First-principles data

## actinium nickel manganese oxide (Ac2NiMnO6) in No. 225
r²SCAN+U, averaged at 300 K results
direction-averaged hole mass: 0.69 m_0

## lithium indium sulfide (LiInS2) in No. 33
r²SCAN, averaged at 300 K results
direction-averaged hole mass: 1.59 m_0

## sodium bismuth oxide (NaBiO2) in No. 15
r²SCAN, averaged at 300 K results
direction-averaged hole mass: 0.90 m_0

## cesium titanium iodide (Cs2TiI6) in No. 225
r²SCAN+rVV10, averaged at 300 K results
direction-averaged hole mass: 1.09 m_0

## SiS2OF6 in No. 1
r²SCAN+D4, averaged at 300 K results
direction-averaged hole mass: 10.26 m_0